## bare W(110) versus amorphous SiO2 with 4.1 OH per nm², initial uptake of trimethylaluminium after the inhibitor aniline (100 Pa; a layer with a one-molecule gap in each cell wherever it stays), precursor at 10 Pa
transition-state theory on rev-vdW-DF2//r2SCAN+rVV10 (no better than guessing on published processes) results
remark: this method missed its lab check on sticking probabilities; first steps on ideal surfaces, not a film's selectivity; one patch of a glass that a learned potential made; the slab has a lower form; this approach missed its lab check on selectivity; uptake on W(110) may be too high
log10 of the uptake rate on W(110) over that on SiO2 (150 °C): 0.0
log10 of the uptake rate on W(110) over that on SiO2 (250 °C): 0.0
log10 of the uptake rate on W(110) over that on SiO2 (350 °C): -0.2

## wurtzite-structure AlN with 33.3% of its cation sites occupied by Nd, fully relaxed, single Al32Nd16N48 SQS, single domain
LDA results
remark: not checked against measurements
piezoelectric constant e33: 1.68 C/m²
piezoelectric constant e31: -0.87 C/m²
piezoelectric constant e15: -0.66 C/m²
piezoelectric constant e31,f of a clamped film: -1.68 C/m²